According to r2SCAN meta-GGA, Te substituting for P (site 3 of 4) in In2PAs (P3m1) (1 in 12) has a lattice constant a of 4.278 Å, a lattice constant c of 27.91 Å, a mean distance from the doped site to its 4 nearest neighbours of 2.897 Å and a change in volume per atom of 2.025 %.
At the DFT (PBEsol) level, a (112̄0)-oriented rhombohedral KIrF₆ surface (#166) (3.8 Å thick layer) shows a largest spin moment on one atom of 0.992 μB.
According to MS1, tetragonal NbCuAl (#107) (remark: doubtful: it includes the strain energy of another functional's geometry) has an energy of formation of -0.27 eV per atom.
At the r²SCAN-L level, a Bᵢ⁰ center in hexagonal VS (#187) (36-site supercell, μ_S at the S-rich limit) (remark: doubtful: it includes the strain energy of another functional's geometry) shows a defect formation energy of 4.19 eV.
According to TM, Ta2NbVO10 (P-4m2) (remark: doubtful) has a mean electron mass of 1.01 electron masses.
At the r²SCAN+rVV10 level, Cl substituting for Se (next to 1 Mn and 2 P) in MnPSe4 (C2/m) (1 in 24) shows a density of states within about 0.4 eV of the Fermi level of 0.295 states/eV per atom, a spin polarisation near the Fermi level of 35.14 %, a net spin moment of the cell of 14.12 μB and a largest spin moment on one atom of 3.226 μB.
According to mBEEF, monoclinic V₃Nb₂Cr₂ (#12) (remark: doubtful: it includes the strain energy of another functional's geometry) has an energy of formation of 0.12 eV per atom.
According to rMS-RPBEl, the (110) surface of VPt4 (I4/m) (13.0 Å film) has a work function of 4.92 eV.
According to r2SCAN meta-GGA, tetragonal Ti₄CoZn₃ (#123) has a lowest optical phonon at the zone centre (negative if imaginary) of 69.65 cm⁻¹.
According to r²SCAN+D4, a Se_Bi center in hexagonal Bi₂Si₃O₉ (#176) (1-in-4 replacement) has a substitution energy of 5.41 eV.
At the DFT (PBEsol) level, a (100)-oriented tetragonal ZnIn₂SnSb₄ surface (#121) (12.8 Å thick layer) shows an ionization potential of 4.85 eV.
At the r2SCAN meta-GGA level, ZrSe (I41md) (remark: doubtful) shows an extinction coefficient at 589 nm of 2.642.
At the DFT (PBEsol) level, a (001)-oriented orthorhombic TiVGe surface (#62) (8.0 Å thick layer) shows a work function of 4.35 eV.
According to HSE06 hybrid DFT, the (110) surface of MnRhSb (F-43m) (10.6 Å film) has a work function of 4.39 eV.
At the MS1 level, an Alᵢ⁰ center in tetragonal BaPtAl₆ (#123) (32-atom cell, chemical potentials of the pure elements) (remark: doubtful: it includes the strain energy of another functional's geometry) shows a defect formation energy of 0.85 eV.
According to r²SCAN+rVV10, an ultrathin sheet of trigonal FePb₂C₆N₆ (#147) (N = 2 layers) has a calculated smallest direct gap of 3.808 eV.